SrMgCu2Si2 in P-3m1, Ag_Mg, substituted fraction x = 1/4 | TM (remark: doubtful: it includes the strain energy of another functional's geometry) | substitution energy: 0.69 eV
Ni6CuIn5 in P-6m2, Ga_In (site 2 of 4), substituted fraction x = 1/15 | r2SCAN+rVV10 | density of states within about 0.4 eV of the Fermi level: 0.511 states/eV per atom